Relaxed structures from a DFT study of these cases:
- C on O's site with added H near the interface of amorphous SiO2 on amorphous InGaZnO4
- C on O's site near the interface of amorphous SiO2 on amorphous InGaZnO4

They can include metastable forms and reference structures, such as a clean host or a free molecule. Learned potentials proposed many of the starting structures, and made any amorphous part.

A periodic cell (CGa20In20O149Si35Zn20, charge +3, net moment 1 μB), relaxed in HSE06:
245
Lattice="11 0 0 0 11 0 0 0 26.3236" pbc="T T T"
Si 9.272 10.087 0.075
O 7.578 9.979 0.191
O 4.659 10.32 0.186
O 9.729 0.547 0.422
O 6.69 1.927 0.387
Zn 8.836 2.158 0.516
O 1.557 7.497 0.526
O 4.618 3.766 0.578
Zn 0.427 5.832 0.552
Ga 6.247 0.19 0.7
O 2.095 2.508 0.724
O 2.006 10.416 0.812
In 5.396 5.806 0.888
O 9.522 6.041 1.016
O 6.66 7.454 1.121
O 9.99 9.056 1.135
Ga 0.927 8.802 1.849
Zn 3.024 3.898 1.911
In 8.63 7.62 1.878
O 9.168 3.199 2.127
In 1.869 1.025 2.172
O 1.101 4.782 2.183
O 6.067 10.909 2.492
Zn 4.582 9.493 2.579
O 4.37 5.47 2.692
O 2.706 8.532 2.817
Ga 10.76 3.652 2.856
O -0.001 7.555 3.085
O 0.726 10.328 3.152
O 3.489 0.013 3.312
Zn 7.928 2.481 3.339
O 6.104 2.95 3.278
O 3.232 2.605 3.388
O 0.584 2.117 3.463
Zn 3.71 7.082 3.687
O 8.208 8.633 3.661
Ga 5.602 4.617 3.824
Zn 0.876 5.982 3.828
Zn 7.425 10.387 3.829
In 5.025 1.312 3.937
O 7.078 5.71 3.922
Ga 2.252 9.889 4.127
O 5.166 8.351 4.161
O 8.59 0.915 4.263
O 10.386 4.593 4.479
In 10.663 0.661 4.681
Zn 6.878 7.509 4.756
In 10.011 8.223 4.776
O 2.466 6.24 4.938
Ga 2.495 2.285 5.048
O 6.19 0.069 5.265
In 8.477 5.017 5.325
O 1.774 0.628 5.433
O 4.867 4.765 5.533
O 2.682 9.103 5.703
O 4.235 2.03 5.849
O 7.332 3.315 5.795
Zn 5.093 9.465 5.829
O 10.581 9.889 5.761
O 8.673 7.009 5.864
O 1.85 3.652 6.129
O 0.27 7.084 6.146
Ga 3.153 4.988 6.232
O 10.104 1.917 6.335
Zn 10.883 3.699 6.269
In 7.903 1.309 6.363
Ga 1.994 7.58 6.462
Ga 5.693 3.619 6.788
O 6.257 8.05 6.779
In 2.024 10.556 7.242
O 9.448 4.841 7.336
O 3.226 6.473 7.39
Ga 4.508 1.104 7.458
Ga 10.063 6.677 7.498
O 4.319 10.281 7.479
O 8.145 10.541 7.478
Zn 10.023 9.902 7.611
O 6.102 1.945 7.712
Zn 5.284 6.669 7.748
Ga 7.556 8.816 7.839
O 3.949 3.974 7.892
O 6.442 4.925 8.019
O 1.73 8.659 8.198
O 2.855 1.293 8.331
Zn 10.405 1.706 8.314
O 9.253 8.155 8.293
O 0.359 0.017 8.447
O 8.496 2.246 8.502
Ga 2.497 3.071 8.603
Ga 8.065 4.074 8.626
O 0.662 3.25 8.776
O 0.486 6.186 8.782
O 4.516 7.742 9.299
In 2.391 7.01 9.381
Ga 6.878 1.542 9.495
In 4.825 9.755 9.515
O 6.87 9.057 9.568
Ga 10.964 4.698 9.677
Zn 5.085 4.271 9.766
O 5.16 0.747 9.852
Zn 0.976 9.625 9.929
O 9.123 4.829 9.997
O 6.778 3.308 10.192
O 3.293 3.134 10.361
O 3.749 5.75 10.61
O 2.958 10.089 10.682
In 3.244 1.132 10.85
In 8.36 9.692 10.815
O 10.319 10.261 10.78
O 6.491 5.973 10.88
Ga 5.081 7.037 10.928
O 7.722 0.726 10.968
O 1.505 7.986 11.114
Ga 8.23 5.881 11.211
O 0.843 4.904 11.321
O 9.827 2.452 11.491
Zn 2.759 4.462 11.669
O 9.299 7.231 11.682
Ga 10.586 0.787 11.776
O 1.353 1.297 11.897
In 7.809 2.63 12.004
O 4.859 8.448 12.078
In 0.33 6.817 12.369
Zn 10.98 3.607 12.542
In 2.814 8.989 12.605
O 7.649 9.299 12.739
O 3.746 0.975 12.938
O 5.853 2.67 12.852
O 8.182 4.848 12.91
O 2.4 7.03 13.447
O 10.009 10.822 13.381
O 3.309 4.508 13.549
Zn 8.602 7.782 13.519
Ga 5.846 9.197 13.489
O 6.107 0.067 13.624
Si 5.163 1.367 13.633
Zn 8.059 0.054 13.671
O 10.929 5.228 13.744
O 10.515 8.164 13.812
O 1.396 10.043 13.898
In 1.858 1.176 13.979
O 8.394 1.942 14.023
O 0.058 2.33 13.997
C 8.258 5.487 14.084
Si 10.832 9.683 14.235
Si 3.174 5.955 14.314
O 4.143 9.322 14.447
In 5.202 3.928 14.49
O 4.845 6.158 14.537
O 6.772 7.97 14.65
Si 9.727 2.264 14.915
O 7.091 5.312 14.852
Si 9.945 5.168 15.012
O 4.879 2.038 15.063
Si 6.198 6.663 15.338
O 9.529 3.725 15.561
O 10.216 9.772 15.741
O 2.074 1.873 15.832
O 2.726 5.79 15.827
O 9.955 1.279 16.148
Si 4.072 9.676 16.054
O 10.549 5.936 16.276
O 5.394 10.525 16.375
O 2.766 10.481 16.52
O 7.875 10.842 16.58
Si 9.493 10.85 16.722
O 4.246 3.904 16.931
O 6.11 6.643 16.922
O 4.153 8.3 16.882
Si 2.409 0.975 17.106
Si 3.124 5.103 17.245
Si 6.473 0.243 17.322
O 6.201 1.853 17.401
Si 0.195 5.544 17.728
O 1.64 4.738 17.768
Si 4.841 2.625 17.881
Si 4.954 7.331 17.891
O 3.667 1.545 17.958
O 1.21 0.891 18.162
O 3.917 6.127 18.218
O 9.937 10.648 18.241
O 0.415 7.002 18.369
O 10.171 4.613 18.541
O 6.419 10.618 18.806
Si 10.894 0.691 19.053
O 5.679 8.093 19.111
O 10.027 2.045 19.206
O 5.191 3.276 19.303
O 2.473 8.134 19.619
Si 10.153 3.549 19.763
Si 1.031 7.413 19.793
Si 5.777 9.576 19.858
O 4.242 9.927 20.227
O 0.289 0.097 20.484
O 3.008 4.052 20.475
O 0.069 8.464 20.542
O 0.516 3.59 20.613
Si 4.598 3.913 20.658
O 8.916 3.956 20.724
O 1.241 6.083 20.663
O 5.183 5.41 20.848
Si 3.237 8.84 20.868
Si 1.641 4.598 21.122
O 6.573 9.645 21.248
Si 0.553 9.78 21.368
O 4.007 7.692 21.72
O 2.123 9.605 21.744
O 4.939 3.005 21.941
Si 4.936 6.422 22.084
Si 8.722 3.904 22.322
O 6.395 6.946 22.486
O 7.47 2.967 22.661
O 1.79 4.673 22.723
O 10.742 9.883 22.733
Si 6.636 10.32 22.747
O 5.949 0.786 22.779
O 8.845 8.024 22.804
Si 6.004 2.377 22.977
O 10.108 3.417 22.991
O 8.467 5.383 22.987
O 8.217 10.569 23.027
Si 7.815 6.858 23.205
O 4.256 5.544 23.285
Si 9.341 9.473 23.373
Si 2.825 5.046 23.893
O 5.988 9.39 23.878
O 5.614 2.793 24.504
Si 10.53 3.463 24.555
O 2.318 6.344 24.734
O 0.675 2.358 24.823
O 2.904 3.695 24.802
O 7.593 6.926 24.821
O 9.58 9.422 24.961
O 2.817 9.086 25.086
O 2.924 0.911 25.152
O 10.86 4.948 25.162
O 9.091 3.214 25.299
Si 2.181 2.362 25.425
In 6.207 8.425 25.62
In 8.679 5.285 25.652
Si 2.742 7.571 25.702
Si 3.09 10.468 25.916
Si 5.882 3.21 26.041
O 6.805 4.56 26.202
O 4.301 7.276 26.166

A periodic cell (CGa20In20O149Si35Zn20, charge +2), relaxed in HSE06:
245
Lattice="11 0 0 0 11 0 0 0 26.3236" pbc="T T T"
Si 9.268 10.1 0.078
O 7.577 9.972 0.207
O 4.672 10.307 0.175
O 9.717 0.553 0.46
O 6.71 1.914 0.456
O 1.57 7.484 0.535
Zn 8.828 2.166 0.634
O 4.637 3.744 0.596
Zn 0.434 5.821 0.579
Ga 6.246 0.176 0.73
O 2.125 2.512 0.766
O 2.008 10.419 0.831
In 5.401 5.793 0.868
O 9.531 6.035 1.04
O 6.692 7.423 1.105
O 9.998 9.046 1.11
In 8.649 7.62 1.908
Ga 0.92 8.812 1.859
Zn 3.022 3.905 1.963
In 1.828 1.037 2.205
O 9.103 3.247 2.217
O 1.072 4.79 2.228
O 6.038 10.894 2.512
Zn 4.553 9.509 2.619
O 4.356 5.489 2.672
O 2.659 8.545 2.843
Ga 10.711 3.686 2.921
O 10.947 7.575 3.1
O 6.047 2.969 3.249
O 0.698 10.343 3.163
O 3.455 0.034 3.325
O 0.517 2.123 3.453
O 3.192 2.633 3.459
Zn 7.885 2.555 3.489
Zn 3.674 7.085 3.688
O 8.189 8.637 3.687
Ga 5.59 4.642 3.813
Zn 0.827 6.007 3.859
Zn 7.393 10.397 3.868
In 4.999 1.327 3.961
O 7.059 5.748 3.987
O 5.116 8.356 4.166
Ga 2.217 9.913 4.155
O 8.567 0.914 4.289
O 10.355 4.637 4.552
In 10.641 0.695 4.718
Zn 6.823 7.551 4.787
In 9.989 8.262 4.811
O 2.424 6.265 4.948
Ga 2.53 2.308 5.143
O 6.127 0.057 5.262
O 1.764 0.663 5.449
In 8.432 5.086 5.434
O 4.808 4.754 5.489
O 7.32 3.304 5.677
O 2.7 9.128 5.721
O 10.675 9.898 5.776
O 4.259 2.046 5.918
Zn 5 9.489 5.864
O 8.659 7.096 5.972
O 1.855 3.663 6.248
Ga 3.14 5.048 6.241
O 0.237 7.124 6.191
In 7.89 1.353 6.378
O 10.076 1.964 6.356
Zn 10.854 3.751 6.356
Ga 1.96 7.629 6.501
Ga 5.66 3.611 6.731
O 6.209 8.085 6.77
O 8.216 10.523 7.275
In 2.028 10.597 7.267
O 9.405 4.901 7.402
O 3.167 6.497 7.418
O 4.284 10.313 7.55
Ga 4.523 1.131 7.6
Ga 10.02 6.754 7.559
Zn 10.054 9.938 7.617
O 6.143 1.972 7.693
O 6.49 4.993 7.798
Zn 5.326 6.695 7.842
Ga 7.501 8.912 7.785
O 3.962 4.003 7.891
O 1.669 8.704 8.204
O 2.797 1.359 8.302
Zn 10.355 1.75 8.347
O 9.189 8.239 8.432
O 0.348 0.086 8.454
Ga 2.398 3.135 8.484
O 8.469 2.31 8.557
O 0.566 3.341 8.736
Ga 7.97 4.153 8.668
O 0.397 6.252 8.834
O 4.442 7.802 9.289
In 2.338 7.054 9.404
O 6.877 9.319 9.483
Ga 6.86 1.597 9.554
In 4.8 9.8 9.636
Zn 4.888 4.222 9.736
Ga 10.859 4.75 9.72
O 5.099 0.855 9.785
Zn 1.006 9.717 9.973
O 6.653 3.45 10.077
O 9.014 4.849 10.104
O 3.157 3.196 10.271
O 6.592 6.371 10.49
O 3.75 5.755 10.604
In 8.577 9.188 10.666
O 2.894 10.199 10.707
O 10.304 10.303 10.752
In 3.141 1.234 10.861
Ga 5.026 7.065 10.924
O 7.755 0.933 11.055
O 1.487 8.029 11.131
O 0.773 4.995 11.308
Ga 8.122 5.984 11.29
O 9.831 2.588 11.541
Zn 2.701 4.477 11.647
O 9.271 7.325 11.644
Ga 10.511 0.866 11.721
O 1.262 1.447 11.9
In 7.815 2.926 11.879
O 4.776 8.583 11.933
In 0.331 6.847 12.441
O 7.605 9.344 12.512
Zn 0.089 3.647 12.594
In 2.747 8.972 12.679
O 5.959 2.766 12.777
O 3.694 1.287 12.928
O 7.692 5.024 12.892
Zn 7.923 0.26 12.982
Ga 5.798 9.33 13.334
O 9.907 10.99 13.333
O 6.007 0.171 13.399
Si 5.17 1.567 13.544
O 2.763 4.422 13.498
O 2.254 7.034 13.532
Zn 8.534 8 13.623
O 10.661 5.268 13.684
O 10.452 8.329 13.723
O 1.335 10.204 13.812
In 1.864 1.349 13.992
O 4.72 6.23 13.989
O 8.299 2.059 14.097
O 0.032 2.424 14.105
Si 10.774 9.851 14.147
C 7.395 5.393 14.234
Si 3.125 5.815 14.203
O 6.636 8.05 14.409
O 4.092 9.438 14.353
O 8.507 6.066 14.818
Si 6.061 6.592 14.821
Si 9.681 2.318 14.962
In 6.681 3.402 14.954
O 5.143 2.102 15.054
Si 9.925 5.227 15.103
O 9.366 3.794 15.568
O 10.246 9.896 15.68
O 2.994 5.698 15.797
O 2.155 1.872 15.89
Si 4.077 9.688 15.979
O 9.878 1.377 16.233
O 10.828 5.797 16.273
O 5.398 10.544 16.311
O 6.015 6.515 16.448
O 2.757 10.434 16.508
O 7.886 10.807 16.6
Si 9.491 10.885 16.712
O 4.196 8.298 16.765
Si 2.459 0.921 17.129
O 4.294 3.783 17.138
Si 3.295 5.062 17.243
Si 6.478 0.215 17.286
O 6.264 1.845 17.402
Si 5.102 7.273 17.613
O 1.815 4.779 17.841
Si 0.331 5.445 17.771
O 3.752 1.373 18.006
Si 4.87 2.519 17.986
O 1.248 0.878 18.183
O 4.111 6.125 18.165
O 9.985 10.601 18.208
O 0.315 6.906 18.444
O 10.322 4.443 18.529
O 5.906 8.034 18.819
O 6.409 10.617 18.777
Si 10.938 0.608 19.061
O 10.043 1.934 19.289
O 5.253 3.038 19.46
O 2.432 7.955 19.613
Si 5.842 9.439 19.716
Si 10.233 3.443 19.8
Si 0.978 7.296 19.845
O 4.282 9.684 20.058
O 3.064 4.034 20.506
O 0.354 10.983 20.474
O 0.071 8.372 20.619
O 0.59 3.444 20.67
Si 4.638 3.793 20.734
O 9.002 3.917 20.745
O 1.168 5.963 20.715
Si 3.273 8.674 20.791
O 5.302 5.258 20.909
Si 1.675 4.509 21.158
O 6.573 9.534 21.157
Si 0.628 9.691 21.386
O 4.058 7.549 21.658
O 2.212 9.494 21.696
O 4.883 2.92 22.063
Si 5.01 6.321 22.088
Si 8.749 3.858 22.336
O 6.453 6.897 22.481
O 7.465 2.948 22.647
Si 6.697 10.236 22.644
O 6.022 0.71 22.729
O 1.842 4.609 22.757
O 8.923 7.966 22.826
O 10.846 9.823 22.773
O 8.291 10.5 22.857
Si 6.031 2.292 23.006
O 10.106 3.35 23.048
O 8.508 5.338 23.002
Si 7.868 6.819 23.213
O 4.312 5.502 23.324
Si 9.4 9.443 23.342
O 6.1 9.327 23.824
Si 2.869 5.021 23.917
O 5.668 2.668 24.551
Si 10.539 3.433 24.608
O 2.347 6.335 24.73
O 7.63 6.899 24.826
O 0.703 2.348 24.872
O 2.94 3.689 24.852
O 9.553 9.48 24.942
O 2.814 9.084 25.101
O 2.94 0.909 25.181
O 10.871 4.931 25.185
O 9.117 3.186 25.381
Si 2.208 2.361 25.468
In 6.247 8.415 25.607
In 8.693 5.264 25.684
Si 2.753 7.564 25.707
Si 3.096 10.463 25.938
Si 5.903 3.172 26.07
O 6.806 4.54 26.18
O 4.318 7.278 26.161

A periodic cell (CGa20In20O149Si35Zn20, charge +1, net moment 1 μB), relaxed in HSE06:
245
Lattice="11 0 0 0 11 0 0 0 26.3236" pbc="T T T"
O 6.851 4.56 0.031
Si 9.295 10.087 0.086
O 4.714 10.319 0.074
O 7.6 9.969 0.153
O 9.724 0.556 0.425
O 6.685 1.904 0.408
O 1.542 7.489 0.535
Zn 8.824 2.164 0.585
O 4.615 3.772 0.577
Zn 0.418 5.81 0.596
Ga 6.26 0.161 0.714
O 2.134 2.484 0.733
O 2.083 10.422 0.826
In 5.378 5.815 0.931
O 9.513 6.056 1.014
O 6.62 7.483 1.138
O 9.978 9.053 1.163
In 8.6 7.618 1.876
Ga 0.942 8.744 1.903
Zn 3.01 3.864 1.966
In 1.912 0.998 2.209
O 9.086 3.218 2.183
O 1.07 4.734 2.188
O 6.071 10.789 2.484
O 4.344 5.411 2.701
Zn 4.633 9.387 2.708
O 2.742 8.467 2.842
Ga 10.721 3.604 2.87
O 0.008 7.499 3.093
O 0.76 10.256 3.147
O 6.034 2.841 3.209
O 3.524 10.938 3.346
O 0.484 2.016 3.354
O 3.165 2.533 3.436
Zn 7.893 2.481 3.462
O 8.185 8.546 3.677
Ga 5.586 4.513 3.804
Zn 3.692 7.001 3.756
O 7.05 5.616 3.942
Zn 0.845 5.915 3.876
Zn 7.433 10.3 3.852
In 5.058 1.201 4.002
O 8.582 0.835 4.245
Ga 2.265 9.837 4.159
O 5.167 8.226 4.262
O 10.398 4.531 4.504
In 10.663 0.611 4.665
In 9.989 8.164 4.777
Zn 6.865 7.396 4.862
O 2.446 6.143 4.951
Ga 2.584 2.198 5.157
O 6.194 10.902 5.275
O 1.768 0.56 5.414
In 8.457 4.946 5.371
O 4.806 4.579 5.473
O 7.338 3.175 5.626
O 2.665 9.014 5.721
O 10.568 9.837 5.737
O 4.282 1.873 5.903
O 8.641 6.953 5.859
Zn 5.081 9.319 5.957
O 0.225 7.031 6.128
In 7.943 1.241 6.349
O 10.124 1.87 6.305
O 1.916 3.549 6.265
Zn 10.915 3.653 6.315
Ga 3.19 4.973 6.28
Ga 1.935 7.518 6.522
Ga 5.698 3.527 6.753
O 6.26 7.941 6.934
O 9.485 4.774 7.295
In 2.051 10.489 7.252
O 3.036 6.364 7.457
Ga 10.039 6.63 7.511
O 8.205 10.515 7.458
Ga 4.56 0.979 7.616
O 6.177 1.839 7.634
Zn 10.07 9.834 7.612
O 4.3 10.158 7.564
O 6.63 4.903 7.717
Ga 7.559 8.845 7.848
O 4.046 3.881 7.907
O 2.819 1.244 8.236
O 1.665 8.619 8.207
Zn 10.413 1.653 8.307
O 9.239 8.126 8.293
Ga 2.444 3.016 8.44
Zn 5.752 6.626 8.376
O 0.371 10.985 8.436
O 8.531 2.178 8.492
Ga 8.034 3.999 8.577
O 0.613 3.245 8.705
O 0.399 6.173 8.799
In 2.354 6.933 9.403
Ga 6.889 1.432 9.451
O 4.404 7.644 9.499
Ga 10.859 4.656 9.642
O 6.862 9.108 9.553
O 5.112 0.696 9.717
In 4.779 9.627 9.684
Zn 4.893 4.062 9.805
O 6.699 3.284 9.928
O 9.021 4.844 9.928
Zn 0.975 9.588 9.931
O 3.155 3.033 10.25
O 6.393 6.202 10.427
O 3.627 5.564 10.594
O 10.304 10.213 10.748
In 8.4 9.46 10.847
O 2.892 10.113 10.756
In 3.203 1.121 10.93
O 7.749 0.657 10.958
O 1.455 7.971 11.105
Ga 8.029 5.853 11.153
O 0.676 4.919 11.281
Ga 4.869 6.805 11.287
O 9.881 2.473 11.351
Zn 2.547 4.287 11.59
O 9.091 7.274 11.622
Ga 10.558 0.788 11.68
In 7.862 2.732 11.743
O 1.29 1.366 11.915
O 4.757 8.527 12.084
O 5.783 2.593 12.287
In 0.266 6.809 12.341
O 7.697 4.684 12.543
Zn 10.889 3.654 12.568
In 2.689 8.96 12.705
O 7.513 9.281 12.768
O 3.675 1.229 13.02
O 4.716 5.863 13.148
Zn 7.902 0.2 13.27
O 9.895 10.925 13.275
O 2.28 6.965 13.441
Si 5.18 1.654 13.491
O 2.584 4.308 13.474
Zn 8.597 7.854 13.493
Ga 5.665 9.363 13.516
O 5.971 0.222 13.57
O 10.453 5.334 13.593
In 6.02 4.298 13.733
O 10.495 8.3 13.683
O 8.28 2.041 13.834
Si 3.22 5.721 13.921
O 1.312 10.211 13.867
In 1.798 1.411 13.989
O 10.935 2.466 14.092
Si 10.755 9.826 14.137
O 3.94 9.459 14.477
O 5.303 2.667 14.733
Si 9.5 2.39 14.848
O 6.34 8.414 14.938
Si 9.818 5.293 15.065
O 7.039 5.742 15.079
C 8.315 6.384 15.099
O 9.184 3.868 15.434
O 3.577 5.76 15.514
O 10.143 9.905 15.645
O 2.242 1.944 15.849
Si 6.923 7.274 15.797
O 9.643 1.415 16.113
Si 4.008 9.777 16.083
O 10.873 5.77 16.164
O 5.278 10.749 16.301
O 2.697 10.514 16.662
O 7.803 10.697 16.698
Si 9.401 10.927 16.665
Si 3.515 5.152 17.02
O 4.248 8.482 17.012
O 4.475 3.87 17.069
Si 2.474 1.063 17.151
Si 6.408 0.247 17.325
O 6.494 7.138 17.304
O 6.298 1.857 17.446
O 1.984 4.863 17.46
Si 0.503 5.499 17.619
O 3.756 1.552 18.024
Si 4.959 2.624 17.968
Si 5.052 7.518 18.008
O 4.162 6.188 18.096
O 10.005 10.731 18.135
O 1.224 1.128 18.161
O 0.593 6.97 18.285
O 10.537 4.536 18.488
O 6.23 10.62 18.805
Si 10.926 0.742 19.006
O 10.017 2.052 19.287
O 5.331 3.182 19.441
O 5.538 8.164 19.402
Si 1.106 7.382 19.748
O 2.544 8.131 19.677
Si 10.288 3.564 19.761
Si 5.697 9.687 19.992
O 0.355 0.032 20.378
O 3.067 4.029 20.443
O 0.082 8.402 20.471
O 4.193 10.024 20.488
O 1.276 6.033 20.604
O 0.604 3.518 20.683
Si 4.647 3.898 20.698
O 9.059 4.097 20.687
O 5.184 5.414 20.897
Si 3.225 8.832 20.981
Si 1.718 4.576 21.115
Si 0.517 9.734 21.305
O 6.62 9.819 21.296
O 3.968 7.673 21.839
O 2.038 9.521 21.821
O 4.917 3.046 22.038
Si 4.947 6.425 22.133
Si 8.771 3.967 22.274
O 7.493 3.028 22.536
O 6.41 6.98 22.477
O 10.651 9.922 22.623
O 1.878 4.707 22.708
O 8.825 8.062 22.848
Si 6.633 10.388 22.832
O 5.971 0.86 22.912
Si 6.055 2.456 23.013
O 10.108 3.438 23.007
O 8.486 5.421 22.98
Si 7.809 6.88 23.228
O 8.2 10.615 23.182
O 4.324 5.552 23.37
Si 9.337 9.505 23.41
Si 2.872 5.045 23.92
O 5.954 9.384 23.871
O 5.746 2.931 24.532
Si 10.519 3.458 24.578
O 0.68 2.368 24.84
O 2.919 3.681 24.803
O 2.32 6.332 24.751
O 7.56 6.914 24.84
O 9.687 9.438 24.976
O 2.924 0.906 25.124
O 2.808 9.077 25.087
O 10.847 4.945 25.18
O 9.084 3.197 25.325
Si 2.192 2.354 25.438
In 6.154 8.448 25.636
In 8.673 5.279 25.669
Si 2.729 7.569 25.716
Si 3.12 10.469 25.901
Si 5.92 3.228 26.107
O 4.284 7.272 26.185

A periodic cell (CGa20In20O149Si35Zn20), relaxed in HSE06:
245
Lattice="11 0 0 0 11 0 0 0 26.3236" pbc="T T T"
O 6.852 4.557 0.026
O 4.728 10.321 0.044
O 7.599 9.963 0.148
Si 9.293 10.078 0.081
O 9.721 0.552 0.399
O 6.688 1.898 0.405
O 1.541 7.49 0.534
Zn 8.824 2.158 0.597
O 4.618 3.767 0.574
Zn 0.416 5.807 0.604
Ga 6.263 0.156 0.715
O 2.146 2.483 0.732
O 2.105 10.431 0.822
In 5.377 5.809 0.932
O 9.509 6.057 1.005
O 6.618 7.477 1.131
O 9.974 9.051 1.162
In 8.598 7.614 1.875
Ga 0.949 8.727 1.92
Zn 3.003 3.863 1.978
In 1.924 0.995 2.212
O 9.071 3.216 2.188
O 1.064 4.728 2.186
O 6.074 10.772 2.479
O 4.338 5.401 2.696
Zn 4.644 9.373 2.736
O 2.747 8.459 2.847
Ga 10.713 3.595 2.867
O 0.005 7.485 3.089
O 0.77 10.245 3.138
O 6.021 2.826 3.195
O 0.462 1.994 3.32
O 3.534 10.929 3.346
O 3.151 2.522 3.44
Zn 7.885 2.484 3.487
O 8.184 8.543 3.667
Ga 5.582 4.498 3.8
Zn 3.69 6.99 3.768
O 7.045 5.602 3.928
Zn 0.835 5.903 3.899
Zn 7.437 10.295 3.859
In 5.064 1.188 4.015
O 8.583 0.828 4.247
Ga 2.268 9.839 4.168
O 5.169 8.205 4.275
O 10.396 4.52 4.496
In 10.667 0.606 4.662
In 9.984 8.158 4.776
O 2.447 6.126 4.949
Zn 6.868 7.383 4.87
Ga 2.598 2.191 5.176
O 6.188 10.877 5.27
O 1.777 0.549 5.404
In 8.45 4.936 5.371
O 4.804 4.564 5.466
O 7.34 3.156 5.594
O 2.671 9.002 5.72
O 10.581 9.828 5.723
O 8.632 6.944 5.83
O 4.295 1.864 5.909
Zn 5.088 9.302 5.982
O 0.227 7.016 6.11
O 10.139 1.865 6.296
O 1.917 3.55 6.255
Zn 10.923 3.652 6.322
Ga 3.195 4.969 6.292
In 7.964 1.242 6.361
Ga 1.929 7.517 6.533
Ga 5.693 3.515 6.754
O 6.27 7.935 6.955
O 9.493 4.768 7.269
In 2.067 10.48 7.259
O 8.222 10.499 7.434
O 3.047 6.372 7.454
Ga 10.056 6.61 7.512
Ga 4.57 0.965 7.649
O 6.189 1.829 7.622
Zn 10.088 9.82 7.609
O 4.3 10.146 7.579
O 6.645 4.896 7.683
O 4.048 3.883 7.903
Ga 7.57 8.843 7.871
O 2.818 1.25 8.212
O 1.649 8.611 8.198
Zn 10.425 1.647 8.31
O 9.255 8.112 8.26
Zn 5.759 6.625 8.403
O 0.381 10.982 8.419
O 8.542 2.181 8.466
Ga 2.451 3.014 8.458
Ga 8.03 3.997 8.578
O 0.617 3.241 8.703
O 0.422 6.146 8.773
Ga 6.896 1.433 9.449
In 2.356 6.936 9.411
O 4.4 7.651 9.513
O 6.884 9.121 9.572
O 5.109 0.701 9.7
Ga 10.859 4.651 9.651
In 4.801 9.622 9.737
Zn 4.901 4.067 9.833
O 6.701 3.283 9.907
O 9.023 4.879 9.885
Zn 0.974 9.595 9.954
O 3.166 3.027 10.252
O 6.374 6.186 10.414
O 3.616 5.556 10.577
O 10.306 10.261 10.726
O 2.9 10.122 10.768
O 7.753 0.667 10.931
In 8.412 9.468 10.907
In 3.209 1.127 10.968
Ga 8.032 5.87 11.139
O 1.46 7.976 11.098
O 9.876 2.515 11.348
O 0.67 4.935 11.278
Ga 4.857 6.788 11.314
O 9.087 7.319 11.537
Zn 2.531 4.285 11.587
Ga 10.556 0.832 11.674
In 7.849 2.709 11.765
O 1.292 1.405 11.909
O 4.773 8.527 12.098
O 5.779 2.595 12.283
In 0.256 6.825 12.353
O 7.708 4.673 12.493
Zn 10.852 3.706 12.601
In 2.696 8.965 12.73
O 7.526 9.292 12.816
O 3.674 1.251 13.041
O 4.678 5.836 13.11
O 9.892 10.968 13.253
Zn 7.904 0.181 13.391
O 2.274 6.964 13.436
Si 5.189 1.669 13.501
O 2.545 4.297 13.47
Zn 8.567 7.759 13.479
O 5.961 0.223 13.585
O 10.464 5.358 13.614
O 10.511 8.36 13.601
Ga 5.691 9.33 13.575
In 6.072 4.343 13.782
O 1.318 10.261 13.847
O 8.272 2.049 13.861
Si 3.201 5.705 13.91
In 1.792 1.459 13.993
O 10.922 2.484 14.1
Si 10.759 9.86 14.097
O 3.922 9.461 14.488
O 5.318 2.686 14.735
Si 9.491 2.442 14.868
C 8.351 6.531 15.007
Si 9.753 5.382 15.081
O 6.939 5.747 15.055
O 6.258 8.426 15.055
O 9.158 3.919 15.424
O 3.554 5.742 15.504
O 10.155 9.951 15.611
Si 6.947 7.23 15.803
O 2.23 1.955 15.868
O 9.642 1.461 16.134
Si 4.006 9.769 16.093
O 10.893 5.763 16.153
O 5.258 10.769 16.308
Si 9.404 10.954 16.639
O 2.691 10.515 16.666
O 7.804 10.727 16.66
Si 3.51 5.15 17.015
O 4.468 3.866 17.074
O 4.229 8.5 17.058
Si 2.472 1.06 17.156
Si 6.41 0.246 17.312
O 6.499 7.127 17.328
O 6.298 1.854 17.459
O 1.985 4.854 17.477
Si 0.502 5.495 17.603
O 3.752 1.551 18.036
Si 4.956 2.622 17.966
Si 5.067 7.506 18
O 4.151 6.189 18.09
O 9.995 10.738 18.116
O 1.228 1.12 18.181
O 0.596 6.962 18.288
O 10.537 4.539 18.49
O 6.255 10.596 18.789
Si 10.914 0.738 18.998
O 10.012 2.052 19.29
O 5.331 3.177 19.444
O 5.525 8.147 19.418
Si 1.115 7.375 19.743
O 2.544 8.137 19.675
Si 10.284 3.566 19.754
Si 5.705 9.673 19.976
O 0.318 0.022 20.378
O 3.06 3.999 20.458
O 0.088 8.387 20.479
O 4.206 10.032 20.482
O 1.299 6.033 20.609
O 0.593 3.521 20.69
Si 4.644 3.89 20.696
O 9.056 4.095 20.689
O 5.163 5.414 20.892
Si 3.231 8.843 20.968
Si 1.715 4.569 21.115
Si 0.517 9.727 21.3
O 6.628 9.815 21.285
O 3.964 7.685 21.842
O 2.046 9.541 21.805
O 4.927 3.046 22.041
Si 4.938 6.43 22.123
Si 8.774 3.96 22.274
O 7.502 3.015 22.542
O 6.407 6.968 22.465
O 10.663 9.9 22.631
O 1.872 4.703 22.711
O 8.822 8.05 22.841
Si 6.64 10.379 22.819
O 5.978 0.851 22.913
Si 6.06 2.448 23.012
O 10.11 3.434 23.013
O 8.483 5.412 22.986
Si 7.803 6.873 23.223
O 8.209 10.606 23.171
O 4.317 5.559 23.366
Si 9.34 9.491 23.405
Si 2.868 5.049 23.917
O 5.966 9.37 23.858
O 5.75 2.923 24.531
Si 10.523 3.456 24.582
O 2.316 6.336 24.748
O 0.687 2.369 24.843
O 2.922 3.686 24.803
O 7.552 6.91 24.834
O 9.681 9.418 24.973
O 2.931 0.911 25.114
O 2.808 9.079 25.084
O 10.849 4.944 25.18
O 9.091 3.193 25.333
Si 2.2 2.357 25.438
In 6.149 8.448 25.633
In 8.671 5.276 25.662
Si 2.728 7.571 25.715
Si 3.13 10.474 25.893
Si 5.922 3.223 26.106
O 4.281 7.269 26.183
